Computed values

Zn$_2$Ag$_4$CaSr$_5$ (C2/m) by DFT (PBEsol) → V/N 27.5 Å^3/atom
PbScO$_2$Cl (I4mm) by SevenNet-l3i5 (machine-learned potential) → V/N 18.4 Å^3/atom
ZnZrSi (P-6m2) by AM05 → V/N 16.3 Å^3/atom
TaMo4CN4 (P3m1) by SevenNet-0 (machine-learned potential) → V/N 10.5 Å^3/atom